When a 2D sheet of Ti₂SeS₃ is calculated with PBEsol (remark: doubtful: it includes the strain energy of another functional's geometry), the energy of mixing from TiS2 and TiSe2 as such sheets is -5.523 meV/atom.